{"formula": "tetragonal ZnCu2Pd5Y2", "sg": "P4/mbm, No. 127", "xc": "r2SCAN", "states at the Fermi level per eV per atom of its element (Y 4d)": 0.54, "states at the Fermi level per eV per atom of its element (Pd 4d)": 0.13, "states at the Fermi level per eV per atom of its element (Cu 3d)": 0.067, "states at the Fermi level per eV per atom of its element (Zn 3d)": 0.004}